Simulation summary

Q: What does DFT (r2SCAN) give for rhombohedral La$_2$CSe (R$\bar{3}$m, No. 166)?
A: The imaginary dielectric function ε$_2$ (interband only) at 0.5 eV is 7.9, the imaginary dielectric function ε$_2$ (interband only) at 0.75 eV is 7.9, the imaginary dielectric function ε$_2$ (interband only) at 1 eV is 7.5, the imaginary dielectric function ε$_2$ (interband only) at 1.25 eV is 7.2, the imaginary dielectric function ε$_2$ (interband only) at 1.5 eV is 7.2 and the imaginary dielectric function ε$_2$ (interband only) at 2 eV is 6.0.

Q: What does r2SCAN+rVV10 give for LiBr·2H2O (P21/c)?
A: The DOS effective mass m*$_{DOS}$ (holes) is 4.3 m_0, the effective DOS N$_v$ (T = 300 K) is 2.3e+20 per cm³ and the energy separation between the two highest valence bands is 0.00 eV.

Task: estimate the r2SCAN+rVV10 result for Li₂CuTaSe₄ (No. 111).
Answer: heat of formation -0.9 eV per atom

Task: estimate the DFT (r2SCAN) result for tetragonal PtPdMg$_2$ (I4/mmm, No. 139).
Answer: theoretical band-gap energy 0.0 eV

Task: estimate the r2SCAN+rVV10 result for CsAuCl4 (C2/c).
Answer: average net Bader charge per Cs atom 0.88 e, average net Bader charge per Au atom 0.84 e and average net Bader charge per Cl atom -0.43 e

Task: estimate the DFT (r2SCAN) result for orthorhombic CuRhZrHf (Amm2, No. 38).
Answer: theoretical energy gap including spin-orbit interaction 0.00 eV

Task: estimate the DFT (r2SCAN) result for Sc2PdAl (P4/mmm).
Answer: unscreened plasma energy of the conduction electrons 3.97 eV, minimum unscreened plasma energy over polarizations 3.58 eV, lowest plasmon energy 13.42 eV, Q$_{LSP}$ (−ε′/ε″) at 633 nm 0.09, solar absorptance α$_s$ (opaque) 45 % and fraction of daylight transmitted by a 10-nm-thick film 32 %

Task: estimate the DFT (r2SCAN) result for Ca3Y3Ge4 (Amm2).
Answer: average net Bader charge per Ca atom 1.26 e, average net Bader charge per Y atom 1.19 e and average net Bader charge per Ge atom -1.84 e